Calculated properties

BaPbOS [R3m], -1% uniaxial strain along [0001] by GGA-PBE -> volume 24.9 Å³ per atom
hexagonal MoWV2S8 [P-6m2], (0001) biaxial strain, ε = +0.75% by rev-vdW-DF2 -> volume 17.7 Å³ per atom
orthorhombic ZnCd3Mg2Te6 [C222], +1% strain applied along the [100] axis by GGA-PBE -> volume 34.5 Å³ per atom
orthorhombic VTaN2 [Imm2] by GGA-PBE -> volume 9.9 Å³ per atom
CoPtAl2 [P4/mmm], on the lattice of CoNiAl2 by GGA-PBE -> density of states within about 0.2 eV of the Fermi level 0.391 states/eV per atom, mean Fermi velocity 5.649 10⁵ m/s, spin polarisation near the Fermi level 7.34 %, largest spin moment on one atom 0.701 μB
FePt2Li [P4/mmm] by GGA-PBEsol (remark: not the ground state) -> density of states within about 0.2 eV of the Fermi level 0.758 states/eV per atom, mean Fermi velocity 3.585 10⁵ m/s, spin polarisation near the Fermi level -53.55 %, shear modulus (Hill average) 61.79 GPa, Young's modulus (Hill average) 166.0 GPa, elastic constant C11 261.3 GPa
rhombohedral Mn4CaO8 [R-3m], (0001) biaxial strain, ε = -0.5% by GGA-PBEsol -> net magnetic moment 0.77 μB per atom
Fe3Co3PtNi5 [Pm], -1.2% uniaxial strain along [001] by PET-OMat-S (machine-learned potential) -> volume 11.4 Å³ per atom
trigonal PtZrSSe3 [P3m1] by r2SCAN meta-GGA -> density of states within about 0.2 eV of the Fermi level 0.098 states/eV per atom
cubic HgF2 by HSE06@PBE -> theoretical band gap 2.97 eV
TaNb5 [P2/m], on the lattice of TaW5 by RPBE -> theoretical band gap 0.00 eV
hexagonal Co6CaGe3Si3 [P-6m2], at p = 3 GPa by GGA-PBE -> lattice constant a 5.008 Å, lattice constant c 7.625 Å, density 6.975 g/cm³, mean distance to the nearest neighbour 2.399 Å, mean distance from the Ca site to its 2 nearest neighbours 2.618 Å
monoclinic Cr2CuS4 [P2/m] by GGA-PBEsol -> density of states within about 0.2 eV of the Fermi level 0.499 states/eV per atom, spin polarisation near the Fermi level 84.85 %, largest spin moment on one atom 2.595 μB, energy relative to the Fd-3m structure 86.21 meV/atom
orthorhombic LiHTe [Pmc21] by PBE+D3(BJ) -> mean electron effective mass 0.46 electron masses
tetragonal CrSi2 [I4/mmm] by GGA-PBEsol -> density 5.156 g/cm³, mean distance to the nearest neighbour 2.450 Å, lattice constant a 3.053 Å, lattice constant c 7.477 Å, shortest distance from Cr to another atom 2.478 Å [measured: CrSi2 (P6222): density 4.98 g/cm³ (300 K)]
monoclinic NiCo4Rh [Cm], +3% biaxial (001) strain at constant perpendicular cell length by GGA-PBE -> density of states within about 0.2 eV of the Fermi level 1.066 states/eV per atom, spin polarisation near the Fermi level -62.67 %, largest spin moment on one atom 1.796 μB, mean in-plane stress, positive in tension 12.03 GPa